First-principles data

With rVV10, we obtain for the neutral point defect V_{Tl} in monoclinic sodium thallium indium sulfide (Na2TlInS4) (space group P2/m) (32-atom cell) a theoretical widest gap near the Fermi level of 0.846 eV and a theoretical gap between filled and empty levels of 0.000 eV. Calculations on monoclinic aluminum oxide (Al2O3) (space group Pm) with DSH yield a theoretical widest gap near the Fermi level of 8.651 eV and a theoretical gap between filled and empty levels of 8.651 eV. Measurements on Al2O3 (phase not stated) find a band gap of 8.8 eV. Calculations on zinc-blende ZnS with CAM-B3LYP yield a theoretical widest gap near the Fermi level of 6.386 eV and a theoretical gap between filled and empty levels of 6.386 eV. Measurements on ZnS (F-43m) find a band gap of 3.8 eV (cubic, single crystal). With evGW@r²SCAN, we obtain for the point defect Co_{Au} (6-fold site) in orthorhombic Au2BrI (space group Cmme) (1 in 16) a theoretical widest gap near the Fermi level of 1.743 eV and a theoretical gap between filled and empty levels of 1.743 eV.